First-principles data

VAgAu (Cm) (periodic 1/1 multilayer) was studied in r2SCAN, where its theoretical density equals 12.09 g/cm³, its ⟨dNN⟩ equals 2.522 Å, its cell parameter a equals 4.968 Å, its lattice parameter b equals 8.476 Å, its unit-cell parameter c equals 4.996 Å and its lattice parameter β (conventional cell) equals 111.7 deg.
BaCa2Zn2CdIn (R-3m) (periodic 2/2 multilayer) was studied in r2SCAN, where its theoretical density equals 4.556 g/cm³, its ⟨dNN⟩ equals 3.019 Å, its cell parameter a equals 4.791 Å, its unit-cell parameter c equals 63.30 Å, its average bond length from In to its 3 closest atoms equals 2.766 Å and its average bond length from Cd to its 3 closest atoms equals 2.766 Å.
Within r2SCAN, Al2AsP (P-6m2) (3 + 3 superlattice) is found to have a theoretical density of 3.902 g/cm³, a ⟨dNN⟩ of 2.559 Å, a cell parameter a of 3.660 Å, a unit-cell parameter c of 17.59 Å, an average bond length from P to its 6 closest atoms of 2.545 Å and an average bond length from As to its 6 closest atoms of 2.599 Å.
Zr6Ga2CN (C2/m) (1 + 1 superlattice) was studied in r2SCAN, where its theoretical density equals 6.768 g/cm³, its ⟨dNN⟩ equals 2.400 Å, its cell parameter a equals 11.46 Å, its lattice parameter b equals 3.410 Å, its unit-cell parameter c equals 8.946 Å and its lattice parameter β (conventional cell) equals 90.31 deg.